DFT (r2SCAN) gives SrY2In2 (P4/mbm) a density of states at the Fermi energy of 0.54 per eV per atom.

r2SCAN+U+rVV10 predicts that CsTlFe2Br8 (P-1) has a magnetic moment per atom of 0.00 μB/atom.

r2SCAN+U gives FeSnWO6 (C2/c) an average volume per atom of 11.3 Å^3/atom.

DFT (r2SCAN) gives EuPS3 (P21/c) a slope of Eg versus pressure of -38.7 meV/GPa, a computed band gap volume deformation potential of 1.32 eV, a computed V(∂Eg^dir/∂V) of 1.28 eV, a d ln M/d ln V of 0.01 and an incompressibility K of 34.1 GPa.

r2SCAN+rVV10 gives TcH3C2O2Cl2 (P-1) a ratio of bulk modulus to shear modulus of 1.49, a longitudinal sound velocity vL of 3.07 km s⁻¹, a S-wave velocity VS of 1.83 km s⁻¹, an average acoustic velocity of 2.03 km s⁻¹, a Debye temperature (ΘD) of 254 K and a minimum phonon thermal conductivity of 0.67 W/m-K.

DFT (r2SCAN) predicts that B2 IrAl has a 5d orbital population per Ir atom (occupied states) of 8.2, an Ir 5d-band center vs. EF (occupied states) of -4.29 eV, a 3p orbital population per Al atom (occupied states) of 2.1 and an Al 3p-band center vs. EF (occupied states) of -5.85 eV.

DFT (r2SCAN) gives LaRhHg (Cmcm) an average volume per atom of 23.5 Å^3/atom.

DFT (r2SCAN) predicts that Mn3Ni4Al (I4/mmm) has a Mn 3d contribution to N(EF) in states per eV per Mn atom of 0.20, a Ni 3d contribution to N(EF) in states per eV per Ni atom of 0.43 and an Al 3p contribution to N(EF) in states per eV per Al atom of 0.33.

DFT (r2SCAN) gives Sr2Ag4ZnIn3 (P-4m2) an absorption cross section per unit volume of a small sphere in water from 400 to 700 nm of 36 μm²/μm³ and an absorption cross section per unit volume of a small sphere in water from 700 to 1350 nm of 3.6 μm²/μm³.

DFT (r2SCAN) gives ThB4O8 (C2/c) a minimum boron–oxygen bond distance d_min of 1.44 angstrom and a minimum thorium–oxygen bond distance d_min of 2.39 angstrom.

DFT (r2SCAN) predicts that CaFe2Ni3 (P6/mmm) has an average volume per atom of 14.2 Å^3/atom.

DFT (r2SCAN) predicts that BiScSbO6 (P-31c) has a Fermi-level density of states g(EF) in the presence of SOC of 0.29 per eV per atom.

DFT (r2SCAN) predicts that SrPd2Zn3 (P6/mmm) has an average volume per atom of 18.3 Å^3/atom.

r2SCAN+rVV10 gives GeI3Cl (Pmn21) an enthalpy of formation of -0.48 eV per atom.

hybrid DFT (HSE06) predicts that Cs2NbAtBr5 (Fmm2) has a computed Eg of 1.37 eV.

r2SCAN+rVV10 gives BaLaPd2Sb2 (P-3m1) an unscreened Drude plasma energy of 3.25 eV, a minimum unscreened plasma energy over polarizations of 0.49 eV, an energy of the lowest-lying plasmon of 11.69 eV, a solar absorptance of an opaque sample of 55 %, a VLT (10 nm film) of 45 % and a width of the photon-energy range with hyperbolic dispersion of 0.13 eV.